Calculated properties

crystal  method  remark  result
the gas-phase reaction AlH2(tBu) → AlH3 + Me2C=CH2  ωB97M(2)//PBE0-D3(BJ)  not checked against measurements  reaction enthalpy at 298 K 85.9 kJ mol⁻¹
the gas-phase silylation Ti(CH3)Cl3 + SiH4 → Ti(SiH3)Cl3 + CH4  ωB97M-V//ωB97X-D3(BJ)  not checked against measurements  enthalpy of reaction at 298 K -1.2 kJ mol⁻¹; ΔrG(100 °C, 1 bar) -1.0 kJ mol⁻¹; ΔrG(200 °C, 1 bar) -0.2 kJ mol⁻¹; ΔrG(300 °C, 1 bar) 0.9 kJ mol⁻¹; ΔrG(400 °C, 1 bar) 2.1 kJ mol⁻¹